At the rev-vdW-DF2 level, Cl replacing one Si atom at a depth of 0.6 Å in Ni-terminated δ-Ni₂Si(100) (shortest axis b, longest axis c, chlorine relaxes out of the lattice site) shows a height h of Cl above the top atoms of the bare surface of 0.71 Å, a Cl displacement from the ideal lattice site of 1.32 Å, a d_min(Cl–Ni) of 2.30 Å, a Bader net atomic charge Q(Cl) of -0.51 e and a greatest distance moved by a host atom of 0.21 Å.
According to rev-vdW-DF2, Al/Ir-terminated IrAl(110) with one Ir atom 4.4 Å below the surface replaced by Cl has a height h of Cl above the top atoms of the bare surface of -4.16 Å, a Cl displacement from the ideal lattice site of 0.61 Å, a d_min(Cl–Al) of 2.37 Å, a d_min(Cl–Ir) of 2.54 Å, a Bader net atomic charge Q(Cl) of -0.99 e and a greatest distance moved by a host atom of 0.23 Å.
At the rev-vdW-DF2 level, the Si-terminated CoSi₂(111) slab with one Cl atom substituted for Si in its uppermost atomic plane shows a height h of Cl above the top atoms of the bare surface of 0.65 Å, a Cl displacement from the ideal lattice site of 0.65 Å, a d_min(Cl–Co) of 2.48 Å, a Bader net atomic charge Q(Cl) of -0.49 e and a greatest distance moved by a host atom of 0.09 Å.
At the rev-vdW-DF2 level, Cl in place of one N atom 4.3 Å below the TiN(100) surface shows a height h of Cl above the top atoms of the bare surface of -4.19 Å, a Cl displacement from the ideal lattice site of 0.10 Å, a d_min(Cl–Ti) of 2.34 Å, a Bader net atomic charge Q(Cl) of -0.84 e and a greatest distance moved by a host atom of 0.37 Å.
According to rev-vdW-DF2, a substitutional Cl atom in the top layer of Mo(110) (off-site relaxation of Cl) has a height h of Cl above the top atoms of the bare surface of 1.49 Å, a Cl displacement from the ideal lattice site of 1.96 Å, a d_min(Cl–Mo) of 2.45 Å, a Bader net atomic charge Q(Cl) of -0.62 e and a greatest distance moved by a host atom of 0.11 Å.
According to rev-vdW-DF2, Cl substituting for one Al atom at a depth of 4.3 Å in Al/Rh-terminated RhAl(110) has a height h of Cl above the top atoms of the bare surface of -4.23 Å, a Cl displacement from the ideal lattice site of 0.08 Å, a d_min(Cl–Rh) of 2.55 Å, a d_min(Cl–Al) of 3.00 Å, a Bader net atomic charge Q(Cl) of -0.44 e and a greatest distance moved by a host atom of 0.08 Å.
According to rev-vdW-DF2, atomic Cl on the Si-terminated tetragonal WSi2(112) surface (lowest-energy site at a coverage of 1.2 Cl/nm²) has a height h of Cl above the top atoms of the bare surface of 2.18 Å, a d_min(Cl–Si) of 2.10 Å and a Bader net atomic charge Q(Cl) of -0.72 e.
According to rev-vdW-DF2, one Cl atom filling a single Si vacancy 0.4 Å beneath the Sc-terminated (010) facet of ScSi (axes c < a < b, Cl relaxes off the site) has a height h of Cl above the top atoms of the bare surface of 1.26 Å, a Cl displacement from the ideal lattice site of 1.66 Å, a d_min(Cl–Sc) of 2.87 Å, a Bader net atomic charge Q(Cl) of -0.86 e and a greatest distance moved by a host atom of 0.12 Å.
According to rev-vdW-DF2, Cl in place of one Al atom 5.3 Å below the Al-terminated Al3Ta(110) surface has a height h of Cl above the top atoms of the bare surface of -5.28 Å, a Cl displacement from the ideal lattice site of 0.45 Å, a d_min(Cl–Ta) of 2.52 Å, a d_min(Cl–Al) of 2.73 Å, a Bader net atomic charge Q(Cl) of -0.94 e and a greatest distance moved by a host atom of 0.22 Å.
At the rev-vdW-DF2 level, Cl in place of one Ti atom 3.8 Å below the Si/Ti-terminated Ti5Si3(0001) surface shows a height h of Cl above the top atoms of the bare surface of -3.82 Å, a Cl displacement from the ideal lattice site of 0.70 Å, a d_min(Cl–Ti) of 2.46 Å, a d_min(Cl–Si) of 2.48 Å, a Bader net atomic charge Q(Cl) of -0.90 e and a greatest distance moved by a host atom of 0.37 Å.
According to rev-vdW-DF2, Cl_Si defect 4.6 Å beneath the Si/Ti-terminated (131) surface of C54 TiSi₂ (indices refer to a cell with a < b < c) has a height h of Cl above the top atoms of the bare surface of -4.53 Å, a Cl displacement from the ideal lattice site of 0.06 Å, a d_min(Cl–Ti) of 2.49 Å, a d_min(Cl–Si) of 2.79 Å, a Bader net atomic charge Q(Cl) of -0.80 e and a greatest distance moved by a host atom of 0.38 Å.
According to rev-vdW-DF2, one Cl atom filling a single Ta vacancy 4.2 Å beneath the Si-terminated (101̄2) facet of TaSi₂ (off-site relaxation of Cl) has a height h of Cl above the top atoms of the bare surface of -3.47 Å, a Cl displacement from the ideal lattice site of 0.96 Å, a d_min(Cl–Si) of 2.42 Å, a d_min(Cl–Ta) of 2.50 Å, a Bader net atomic charge Q(Cl) of -0.79 e and a greatest distance moved by a host atom of 0.82 Å.
According to rev-vdW-DF2, Cl-doped stepped Ir(211) (one dopant atom on the Ir site 2.2 Å below the surface) (off-site relaxation of Cl) (remark: metastable, as the impurity lies over 1 eV lower away from the site) has a height h of Cl above the top atoms of the bare surface of -2.10 Å, a Cl displacement from the ideal lattice site of 0.86 Å, a d_min(Cl–Ir) of 2.29 Å, a Bader net atomic charge Q(Cl) of -0.26 e and a greatest distance moved by a host atom of 0.38 Å.
According to rev-vdW-DF2, Cl_Si in RhSi(011) (MnP type, Si termination, depth 1.4 Å) (indices refer to a cell with b < a < c) (remark: metastable, as the impurity lies over 1 eV lower away from the site) has a height h of Cl above the top atoms of the bare surface of -1.17 Å, a Cl displacement from the ideal lattice site of 0.26 Å, a d_min(Cl–Rh) of 2.37 Å, a d_min(Cl–Si) of 2.73 Å, a Bader net atomic charge Q(Cl) of -0.45 e and a greatest distance moved by a host atom of 0.29 Å.
According to rev-vdW-DF2, the Cl adatom on the Si-terminated NiSi₂(111) surface (lowest-energy site at a coverage of 2.0 Cl/nm²) has a height h of Cl above the top atoms of the bare surface of 2.12 Å, a d_min(Cl–Si) of 2.09 Å and a Bader net atomic charge Q(Cl) of -0.71 e.
According to rev-vdW-DF2, the Cl adatom on the mixed Ni/Si-terminated NiSi(111) surface (axes b < a < c, 1.3 Cl atoms/nm², most stable site) has a height h of Cl above the top atoms of the bare surface of 2.05 Å, a d_min(Cl–Si) of 2.09 Å and a Bader net atomic charge Q(Cl) of -0.72 e.